Si(111), with one H on each top Si atom, etch step (*Si)2SiI2 + I(g) → (*Si)SiI3 + *Si• (I• breaking the Si-Si back bond; once the site has reacted with 1 HI), 1.15 nm² cell by r²SCAN+rVV10 (remark: its electronic state is in doubt) => ΔE_ZPE for the barrier measured from the adsorbed state -0.02 eV
MoSi2(110) surface step SiH2OH(a) → SiHOH(a) + H(a) (tetragonal phase, Mo/Si-terminated) by RPBE//rev-vdW-DF2 (remark: not checked against measurements) => ΔrE for separately adsorbed species -0.09 eV
orthorhombic PdSi in Pnma, MnP-type structure, axes b < a < c, in shear on (101) along [010], other stresses relaxed by RPBE => shear stress based on instantaneous area at a shear strain γ of 1.4% 1.02 GPa, shear stress based on instantaneous area at a shear strain γ of 3.5% 2.52 GPa, shear stress based on instantaneous area at a shear strain γ of 7% 4.86 GPa, shear stress based on instantaneous area at a shear strain γ of 10.5% 6.77 GPa, shear stress based on instantaneous area at a shear strain γ of 12.2% 7.55 GPa, shear stress based on instantaneous area at a shear strain γ of 14% 8.20 GPa
amorphous-phase HfSiO4, reaction Si-O + HCl → Si-Cl + H-O of one molecule with one Si-O bond, at one 1.65 Å bond picked as typical, with the attacked Si bonded to 4 O, and the leaving O to 1 Si and 2 Hf at angles of 125° and 137° to the bond by rev-vdW-DF2 on r²SCAN+rVV10 geometries (remark: barely checked against measurements; a learned potential made the glass; probably about 0.2 eV too low, to judge by coupled cluster on molecules; the search is unsure in glasses with a metal; the highest of 2 saddles; leaves out any barrier to the bond's final parting) => ΔE‡ (relative to the separated gas molecule and glass) 2.71 eV, barrier height from the molecule's lowest-energy configuration adjacent to the bond 1.55 eV